Simulation summary

With DFT-PBEsol, we obtain for Co2ScZn (space group No. 63) a net moment of 0.00 μB per atom.